ZnCu2SiSeSTe2 (space group Cm) by DFT-LDA -> mixing enthalpy with respect to Fmm2 Cu2ZnSiS2Te2 and Fmm2 Cu2ZnSiSe2Te2 -1.746 meV/atom